Simulation summary

formula & case & method & remark & orders of magnitude by which uptake on W(110) is faster than on HfO2 at 150 °C & orders of magnitude by which uptake on W(110) is faster than on HfO2 at 250 °C & orders of magnitude by which uptake on W(110) is faster than on HfO2 at 350 °C \\
\hline
clean tungsten (110) versus OH-terminated amorphous HfO2 (6.7 OH/nm²) & initial uptake of tetrakis(dimethylamido)hafnium after the inhibitor benzaldehyde (100 Pa; a full layer wherever it stays), precursor supplied at 10 Pa & transition-state theory on optB88-vdW//r2SCAN+rVV10 (no better than guessing on published processes) & r2SCAN+rVV10 missed its lab check on sticking probabilities; first steps on ideal surfaces, not a film's selectivity; one patch of a glass that a learned potential made; this approach missed its lab check on selectivity; uptake on W(110) may be too high & -4.8 & -5.9 & -6.7 \\